First-principles data

According to PBEsol+D3(BJ), zinc-blende SeZn in F-43m, cubic has a computed lowest direct bandgap of 1.471 eV. In the lab, it shows a band gap of 2.69 eV. At the HSE03 level, the monoclinic HfO<sub>2</sub> (001) surface (5.2 Å film) (remark: doubtful: the cells may differ in a second way, such as a distortion that only some of them made, so their differences needn't come from the stated change) shows a CBM depth below vacuum of 2.5 eV. Experimentally, HfO2 (phase not stated) has an electron affinity of 2.5 eV.